Formula & Symmetry & Case & Functional & Remark & Result & expt. \\
\hline
Mg4YAg & Pmma & (001) surface, 15.3 Å film & GGA-PBEsol & - & density of states within about 0.2 eV of the Fermi level 0.638 states/eV per atom & - \\
(001) YPo surface & Fm$\bar{3}$m & t$_{film}$ = 6.2 Å & GGA-PBEsol & - & work function 3.43 eV & - \\
L12-ordered Fe$_3$Pt & - & - & WC & - & density of states within about 0.4 eV of the Fermi level 1.287 states/eV per atom; spin polarisation near the Fermi level -21.68 %; largest spin moment on one atom 2.587 μB & ordered moment 2.7 μB (ordered fcc, for Fe) \\
kotulskite (PdTe) & P63/mmc & - & DFT-LDA & - & density of states within about 0.2 eV of the Fermi level 0.494 states/eV per atom; mean Fermi velocity 5.836 10⁵ m/s & - \\
MnSnNi$_6$ & Fm$\bar{3}$m & - & OFR2 & - & density of states within about 0.4 eV of the Fermi level 0.807 states/eV per atom; spin polarisation near the Fermi level -10.75 %; largest spin moment on one atom 3.492 μB; energy of mixing from MnNi3 and SnNi3 in the Pm-3m structure 41.35 meV/atom & - \\
TaMn$_2$S$_6$ & C2/m & free-standing 2D crystal, 1 layer thick & DFT-LDA & - & work function 5.71 eV & - \\
TiMo$_2$TaSi$_4$ & Pmm2 & neutral Mo$_{Ti}$, periodic cell with 32 atoms & rSCAN & - & density of states within about 0.4 eV of the Fermi level 0.480 states/eV per atom & - \\
(110) ZrPtZnIn surface & F$\bar{4}$3m & t$_{film}$ = 9.3 Å & r²SCAN & - & mean distance to the nearest neighbour 2.738 Å; distance between the film's outermost nuclei 8.198 Å; shortest distance between two atoms 2.665 Å & - \\
GeO & Pmn2$_1$ & free-standing 2D crystal, 1 layer thick & HSE & - & ionization energy 6.45 eV & - \\
(11$\bar{2}$0) Hf$_4$C$_2$AsTe surface & P$\bar{6}$m2 & t$_{film}$ = 5.1 Å & r²SCAN & - & mean distance to the nearest neighbour 2.357 Å; distance between the film's outermost nuclei 4.676 Å; shortest distance between two atoms 2.165 Å & - \\
La$_2$Cu$_2$GeSn & P$\bar{6}$m2 & - & DFT-LDA & doubtful & density of states within about 0.2 eV of the Fermi level 0.475 states/eV per atom & - \\
Ba$_2$SrTaO$_6$ & P2$_1$/c & Na$_{Sr}$, 1 out of 4 & r²SCAN & - & density of states within about 0.4 eV of the Fermi level 0.987 states/eV per atom & - \\
Sr3CaPd2Ni2As8 & Cm & - & MACE-MPA-0 (machine-learned potential) & - & bulk modulus 68 GPa & - \\
Hf$_2$PtGa$_2$ & C2/m & Y$_{Hf}$ (10-fold site), 1 out of 12 & SOGGA11 & - & density of states within about 0.4 eV of the Fermi level 0.588 states/eV per atom & - \\
NaLaTl$_2$I$_6$ & R3 & Li$_{Na}$, 1 out of 4 & HSE & - & substitution energy 0.30 eV & - \\
MgHg$_4$S$_3$Se$_2$ & F222 & - & HSE & - & density 6.703 g/cm³; mean distance to the nearest neighbour 2.573 Å; mean distance from Hg to its 4 nearest neighbours 2.597 Å & - \\
Ga$_2$Al$_3$BAs$_6$ & Cm & - & HSE & - & computed band gap 1.32 eV & - \\
(110) CaAuBi surface & F$\bar{4}$3m & t$_{film}$ = 14.5 Å & HSE12s & doubtful: it includes the strain energy of another functional's geometry & surface energy 0.67 J/m2 & - \\
CsP$_2$H$_3$O$_6$ & P$\bar{1}$ & neutral V$_{O}$ (site 3 of 6), 24-atom supercell, referenced to the pure elements & r2SCAN+rVV10 & - & defect formation energy 4.38 eV & - \\
Bi2Se3O10 & C2/c & Sb substituting for Se (3-fold site), 1 in 6 & DD-RSH-CAM & - & computed gap between filled and empty levels 2.610 eV; net spin moment of the cell 1 μB; largest spin moment on one atom 0.169 μB & - \\
In3GaSe2S2 & P3m1 & Sn substituting for In (site 4 of 6), 1 in 18 & r2SCAN+D3(BJ) & - & substitution energy 1.67 eV & - \\
SnGe3Si & Imm2 & - & HSE & - & density of states within about 0.4 eV of the Fermi level 0.013 states/eV per atom & - \\
Pd2Te3 & P-3m1 & neutral Pd vacancy (7-fold site), 30-atom cell, Te-rich & HSE & doubtful: it includes the strain energy of another functional's geometry & defect formation energy 0.51 eV & - \\
Cd$_3$Zn$_3$S$_4$Se$_2$ & P$\bar{4}$m2 & neutral Cd$_{Zn}$ (next to 2 S and 2 Se), 24-atom supercell, referenced to the pure elements & MACE-MPA-0 (machine-learned potential) & - & defect formation energy 0.30 eV & - \\